TiScBa₂O₆ (space group Fm3̄m, #225) was studied in OFR2, where its volume equals 13.4 Å^3/atom.

Within PET-OMAD-S (machine-learned potential), TiCu2 (space group P6/mmm) (remark: without LO-TO splitting) is found to have an ω_max(Γ) of 243 cm⁻¹.